DFT results

Formula, Space group, Case, Functional, Remark, Result
"acetylacetone (enol) adsorbed on hydroxylated anatase TiO2(001), with 4.7 terminal OH per nm²", -, "coverage 0.78 per nm², intact", r2SCAN+rVV10, the real surface's reconstruction is left out, "Bader net charge on the adsorbed molecule or its fragments 0.08 e; adsorption-induced change in vacuum level, ΔE_vac -0.95 eV"
ZnInGaO4, R3m, "Al on In's site, ordered model, neutral", PBEsol, its small supercell probably lowers the symmetry, Al self-force constant along the softest principal axis 10.3 eV/Å²; on-site IFC of Al (intermediate axis) 13.8 eV/Å²; on-site force constant of Al along the stiffest direction 13.9 eV/Å²
amorphous In-Ga-Zn-O (In:Ga:Zn = 5:1:6), -, "Zn atom (bonded to 4 O at 1.93 to 1.99 Å), defect-free, quenched sample 3", LAK on r2SCAN geometries, such values missed their lab check; a learned potential made the glass, ⁶⁷Zn NMR quadrupolar coupling parameter C_Q 22.3 MHz
"SiClCH2CHCH2* → CH2CHCH2* + SiCl* on Si-terminated RhSi(011) (MnP-type, b < a < c)", -, -, RPBE//rev-vdW-DF2, -, activation energy from the adsorbed reactant 0.38 eV